First-principles data

[DFT (r2SCAN)] ordered In0.5Al0.5Sb (R3m, no. 160): density = 4.97 g/cm³, energy above competing phases = 17 meV/atom, cohesive energy = 3.01 eV/atom
[DFT (r2SCAN)] In3Mg2Y (P4/mmm, no. 123), spin-orbit: if heavy: phonon-limited resistivity at 300 K along the best direction in r2SCAN, with any correction for spin-orbit coupling = 13.03 μΩ cm, ratio of the highest to the lowest resistivity by direction in r2SCAN, with any correction for spin-orbit coupling = 1.62, phonon-limited resistivity at 77 K by Ziman's formula in r2SCAN, with any correction for spin-orbit coupling = 2.87 μΩ cm, rise of the phonon-limited resistivity with temperature at 300 K in r2SCAN, with any correction for spin-orbit coupling = 0.350 % per K, Drude lifetime of the electrons at 300 K in r2SCAN, with any correction for spin-orbit coupling = 13.3 fs, plasma energy in r2SCAN, with any correction for spin-orbit coupling = 4.97 eV
[DFT (r2SCAN)] tetragonal lead titanate: shear modulus = 44 GPa, Young's modulus = 110 GPa; vs experiment: Young's modulus = 81 GPa (298 K)
[DFT (r2SCAN)] Au2Li3Mg (C2/m, no. 12): net magnetic moment = 0.00 μB/atom
[HSE06, with r²SCAN's spin-orbit correction] Ba5Sb4 (Cmce): calculated band gap in the photodiode = 0.70 eV
[DFT (r2SCAN)] Al8BiP7 (F-43m, no. 216): lattice thermal conductivity in its best direction at 300 K by the Boltzmann equation in r2SCAN = 33.14 W/(m K)
[BSE on r²SCAN] cadmium thiogallate (I-4, no. 82): linear dichroism of the S K edge = 0.04 Mb, depth of the S K edge's first peak under the conduction band by the Bethe-Salpeter equation = 0.1 eV
[DFT (r2SCAN)] ScFeCo2 (R-3m): net magnetic moment = 1.22 μB/atom
[DFT (r2SCAN)] Co5Ru3 (Cmmm): largest atomic moment = 2.08 μB, magnetisation = 1.49 T, size of the spin polarisation at Fermi level = 1 %, lead of parallel spins over the best other order = 57 meV per magnetic atom
[DFT (r2SCAN)] AlN3Zr4 (P63/mmc, no. 194): formation energy = -1.59 eV/atom
[r²SCAN+rVV10] magnesium hydroxyfluoride (101) surface (Pnma, no. 62): ionization energy = 6.45 eV
[DFT (r2SCAN)] Y3RuO6 (R-3), (21-34) surface: surface energy = 1.36 J/m2
[r²SCAN, from the Fermi surface] γ-molybdenum monocarbide: mean plasma frequency = 4.23 eV
[r²SCAN, of the electrons alone, at long wavelengths] K2O12P4Sr (I-4, no. 82): refractive index = 1.532, birefringence = 0.020
[r²SCAN+rVV10] As6Sn2Sr5 (010) surface (Pbam, no. 55): surface energy = 0.76 J/m2
[DFT (r2SCAN)] AlNi4Zr5 (211) surface (P4/m, no. 83), no spin: surface energy = 1.96 J/m2
[DFT (r2SCAN)] Al3Ba3N5 (C2/c, no. 15): calculated band gap = 2.29 eV
[r²SCANh] CaHfN2 (R-3m, no. 166): calculated band gap = 1.46 eV
[DFT (r2SCAN)] BFeSi (11-2) surface (C2/m, no. 12): work function = 4.80 eV
[r²SCAN+U] Cu3FeNa4O8 (P2/m, no. 10) (remark: the magnetic order is undecided): largest atomic moment = 3.18 μB, magnetisation = 0.01 T, size of the spin polarisation at Fermi level = 53 %, lead of parallel spins over the best other order = -1 meV per magnetic atom
[r²SCAN, Reuss's bound at 300 K] Hf3Zr2Si4 (P21/c): Reuss bulk modulus at 300 K by r2SCAN = 144.0 GPa
[r²SCAN, with a core hole] AlAu3Na4 (I4/mcm, no. 140): mean Al 2p3/2 binding energy with a core hole = 72.69 eV, range of the Al 2p3/2 binding energies over the sites = 0.00 eV
[HSE06, of the electrons alone, at long wavelengths] AlBaLaO4 (P212121, no. 19): birefringence = 0.042, refractive index = 1.915
[G₀W₀@PBEsol] FeZn (P4/mmm, no. 123), start: PBEsol: lifetime of electrons at 2 eV by G0W0 from PBEsol = 2.7 fs, inelastic mean free path of electrons at 2 eV by G0W0 from PBEsol = 1.9 nm, lifetime of holes at 2 eV by G0W0 from PBEsol = 3.5 fs, inelastic mean free path of holes at 2 eV by G0W0 from PBEsol = 1.0 nm, inelastic mean free path of electrons at 5 eV by G0W0 from PBEsol = 1.5 nm, ratio of majority to minority electrons' paths at 2 eV by G0W0 from PBEsol = 9.4